Simulation summary

1. As2Se3 (C2/m), Er_As center, Wyckoff position 4i, 6-fold coordinated by Se, average bond length 2.68 Å: r²SCAN+rVV10 distance from the Er atom to its nearest neighbour, Se (charge 0) 2.78 Å, displacement of the Er atom from the lattice site (charge 0) 0.18 Å